Computed values

[r2SCAN+rVV10] HfS2 (Pa-3, No. 205): energy relative to the 1T phase = 265.5 meV/atom